Simulation summary

We ran SevenNet-0 (machine-learned potential) on hexagonal Pd3Ni3Ge2Si in No. 189 (remark: doubtful: it relaxed to a cell whose proportions differ from the given one's by over 8%) and found that its elastic constant C44 is 47.08 GPa, its Poisson's ratio (Hill average) is 0.387, its longitudinal speed of sound in a polycrystal is 4.913 km/s, its transverse speed of sound in a polycrystal is 2.110 km/s and its elastic Debye temperature is 298.6 K. When hexagonal La2CuZnSi2 in No. 187 is calculated with SevenNet-l3i5 (machine-learned potential), the elastic constant C44 is 31.91 GPa, the Poisson's ratio (Hill average) is 0.318, the longitudinal speed of sound in a polycrystal is 4.480 km/s, the transverse speed of sound in a polycrystal is 2.314 km/s and the elastic Debye temperature is 274.6 K.